At the r2SCAN with semicore states level, an O atom (bonded to 2 Ga and 2 Zn at 1.84 to 2.34 Å) in non-crystalline In–Ga–Zn oxide with [In]:[Ga]:[Zn] = 2:3:1 (defect-free, melt-quenched sample 3) (remark: such values missed their lab check; a learned potential made the glass) shows a ¹⁷O quadrupole coupling C_Q (eQV_zz/h) of -3.29 MHz.

According to LAK on r2SCAN geometries, an O atom (bonded to 1 Ga and 3 Zn at 1.86 to 2.16 Å) (the lower in coupling of 2 such) in amorphous Ga-Zn-O with Ga:Zn = 1:2 (defect-free, melt-quenched sample 4) (remark: such values missed their lab check; a learned potential made the glass) has a ¹⁷O quadrupole coupling C_Q (eQV_zz/h) of -3.38 MHz.

According to LAK on r2SCAN geometries, an O atom (bonded to 1 In and 2 Zn; 3.01 Å from the defect) at an O vacancy (charge 0; the missing O was bonded to 2 In, 1 Ga and 1 Zn; nearest metals In at 1.8 Å, Zn at 1.9 Å, In at 2.3 Å, Zn at 3.2 Å and Ga at 3.2 Å) in non-crystalline In–Ga–Zn oxide with [In]:[Ga]:[Zn] = 1:3:2 (remark: such values missed their lab check; a learned potential made the glass; includes a lasting rearrangement of the glass) has a ¹⁷O quadrupole coupling C_Q (eQV_zz/h) of 5.32 MHz.

According to LAK on r2SCAN geometries, an O atom (bonded to 2 Ga and 2 Zn; to 2 Ga and 1 Zn without the defect; 2.05 Å from the defect) at an O vacancy (charge +2; the missing O was bonded to 2 Ga and 1 Zn; nearest metals Ga at 1.7 Å, Ga at 2.0 Å, Zn at 2.3 Å, Ga at 2.6 Å and Ga at 2.7 Å) in amorphous Ga-Zn-O with Ga:Zn = 1:1 (remark: such values missed their lab check; a learned potential made the glass) has a ¹⁷O quadrupole coupling C_Q (eQV_zz/h) of -2.66 MHz.

According to LAK on r2SCAN geometries, an O atom (bonded to 3 In and 1 Zn; 3.24 Å from the defect) at interstitial H (charge -1; as H on metal; nearest metals Zn at 1.9 Å, In at 1.9 Å, Zn at 2.1 Å, Zn at 2.2 Å and In at 3.4 Å) in amorphous In-Ga-Zn oxide (In:Ga:Zn = 2:1:3) (remark: such values missed their lab check; a learned potential made the glass; usually not the lowest form at this charge; includes a lasting rearrangement of the glass) has a ¹⁷O quadrupole coupling C_Q (eQV_zz/h) of -0.95 MHz.

At the r²SCAN level, an O atom (bonded to 2 Ga and 1 Zn; 3.88 Å from the defect) at interstitial H (charge -1; as a hydroxyl; nearest metals Zn at 2.4 Å, Zn at 2.5 Å, Zn at 2.5 Å, Ga at 2.5 Å and Zn at 2.9 Å) in non-crystalline In–Ga–Zn oxide with [In]:[Ga]:[Zn] = 1:1:2 (remark: such values missed their lab check; a learned potential made the glass; it may ionize in a larger cell; metals trap two of the electrons, and in HSE06 such forms are almost never as stable as charge +1) shows a ¹⁷O quadrupole coupling C_Q (eQV_zz/h) of 5.36 MHz and a quadrupolar asymmetry parameter ηQ of 0.19.

At the HSE06 on r2SCAN geometries level, an O atom (bonded to 4 In; 2.74 Å from the defect) at an O vacancy with one H 4.1 Å away (charge -1; as H on metal; the missing O was bonded to 3 In and 1 Ga; the metals nearest to the vacant site are In at 1.6 Å, In at 1.7 Å, In at 2.5 Å, In at 3.3 Å and In at 3.4 Å) in non-crystalline In–Ga–Zn oxide with [In]:[Ga]:[Zn] = 4:1:1 (remark: such values missed their lab check; a learned potential made the glass; it may ionize in a larger cell; metals trap two of the electrons, and in HSE06 such forms are almost never as stable as charge +1) shows a ¹⁷O quadrupole coupling C_Q (eQV_zz/h) of -3.15 MHz.

At the LAK on r2SCAN geometries level, an O atom (bonded to 2 Ga and 1 Zn at 1.82 to 1.99 Å) (the lower in coupling of 2 such) in amorphous Ga-Zn-O with Ga:Zn = 5:1 (defect-free, melt-quenched sample 3) (remark: such values missed their lab check; a learned potential made the glass) shows a ¹⁷O quadrupole coupling C_Q (eQV_zz/h) of 5.42 MHz.